* Al2Se2Te [Immm]: PET-OMAD-S (machine-learned potential) compression modulus 47 GPa